Simulation summary

HfPdGa2 (Pnma), (100) surface, 6.5 Å film
functional: PET-MAD-S 1.6 (machine-learned potential)
surface energy γ: 1.74 J m-2

BaLaNi2As2 (P-3m1)
functional: MACE-MPA-0 (machine-learned potential)
atomic volume: 22.4 A^3/atom

Cu1 Ge2 P3 (#9)
functional: HSE
computed energy gap: 0.65 eV
expt.: Cu1 Ge2 P3 (phase not stated): band gap 0.9 eV (298 K)

Al2 C1 In1 (#194), gallium atom occupying an indium lattice site (GaIn), substituted fraction x = 1/8
functional: GGA-PBEsol
electronic density of states near the Fermi level (within about 0.4 eV): 0.181 states/eV per atom

Y2V2O7 (C2/m), (110) surface, 10.7 Å film
functional: GGA-PBEsol
surface energy γ: 0.97 J m-2

Gd1 K1 Te2 (#166), (112̄0) slab, 8.9 Å slab
functional: HSE12
computed energy gap: 2.33 eV

Cu1 Mg1 Pd1 Zr1 (#216), (110) slab, 13.6 Å slab
functional: EAM (force field)
surface energy γ: 1.38 J m-2

La2Pd4ZnAl3 (C222), Ga substituting for Al (4-fold site), 1 in 9
functional: MACE-MPA-0 (machine-learned potential)
remark: doubtful
substitution energy: 0.01 eV